When magnesium incorporated on the germanium sublattice (MgGe) in GST-124 (R3m) (doped with 25% magnesium) is calculated with HSE06, the calculated maximum gap around the Fermi energy is 0.382 eV and the calculated HOMO-LUMO gap is 0.382 eV.

We ran rSCAN on a neutral cadmium vacancy defect (VCd) (site 1 of 2) in cadmium monosulfide (P63mc) (periodic cell with 32 atoms) and found that its calculated maximum gap around the Fermi energy is 1.363 eV and its calculated HOMO-LUMO gap is 0.000 eV. In the lab, undoped CdS (phase not stated) shows a band gap of 2.4 eV (bulk macrocrystals).